Computed values

With DFT (r2SCAN), we obtain for monoclinic As2 Os1 Rh1 [P2_1/m, no. 11] a volume of 15.7 Å³/atom.
With r2SCAN, for one domain at 0 K, we obtain for BaSrTi2O6 [R3m] a size of the longitudinal piezoelectric coefficient d along c of 17.5 pC/N.
Calculations on ScMoC2 [P63/mmc] with isotropic Eliashberg theory in r2SCAN yield a superconducting temperature by isotropic Eliashberg theory of 52.7 K.
With at 0 K, r2SCAN, we obtain for rhombohedral F3 O3 Rb3 W1 [R3, no. 146] a largest clamped Pockels coefficient r of 3.28 pm/V, a clamped n³r in the best direction of 11.4 pm/V and a largest clamped n³r over the permittivity along the field of 1.63 pm/V.